DFT results

crystal & symmetry & case & method & remark & energy relative to the R3m phase [meV/atom] \\
\hline
4H-SiC & P63mc & started as P63mc (form 1) & PBEsol & doubtful: it includes the strain energy of another functional's geometry & -1.00 \\